intermetallic Pd2AuCu2 in Cmcm by EAM (force field) (remark: doubtful: it relaxed to a cell whose proportions differ from the given one's by over 8%) => volume 14 Å^3/atom
intermetallic Rh2In2Sn(10-10) surface in P-3m1, 3.8 Å film by HISS+SOC (remark: doubtful: it includes the strain energy of another functional's geometry) => surface energy σ 1.5 J m-2